Simulation summary

DFT-HSE06 predicts that CdScSbS (R3m) has a calculated bandgap of 1.1 eV.

DFT-r2SCAN gives Y2TiCu6 (P6/mmm) a V/N of 16 Å³ per atom.